First-principles data

1. orthorhombic AlInBSb₃ (space group Imm2), neutral Sb_Al center, cell size N_atoms = 30: DFT-HSE06 density of states within about 0.4 eV of the Fermi energy 0.195 states/eV per atom
2. In5GaP5Sb (space group Pmm2): DFT-r2SCAN calculated largest spacing between adjacent energy levels near the Fermi level 0.459 eV, calculated energy separation between the highest filled and lowest empty states 0.459 eV
3. trigonal PdCo₂Ni (space group P3m1): TM density of states within about 0.4 eV of the Fermi energy 0.960 states/eV per atom, electron spin polarization in an energy window around EF -63.12 %, largest single-site spin moment (m_max) 1.808 Bohr magnetons
4. hexagonal Sc₂MgB₆ (space group P6/mmm): DFT-HSE06 c33 401.1 GPa, c44 153.5 GPa, Voigt-Reuss-Hill Poisson ratio ν_VRH 0.116, aggregate compressional wave velocity VP 11.45 km/s, shear sound speed (polycrystalline) 7.544 km/s, θD^el 1148 K
5. orthorhombic AlIn₂N₂As (space group Imm2), (100)-oriented surface, 7.3 Å thin film: DFT-HSE06 calculated smallest direct gap 1.700 eV
6. NiTaO4 (space group I41md): DFT-HSE06 V/N 10.7 Å^3/atom
7. Pt6NbAl8 (space group Cm), middle pair: DFT-HSE06 density of states within about 0.4 eV of the Fermi energy 0.206 states/eV per atom
8. tetragonal IrNb₈ (space group I4/mmm), (100)-oriented surface, 9.7 Å thin film: vdW-DF2 calculated band gap 0.00 eV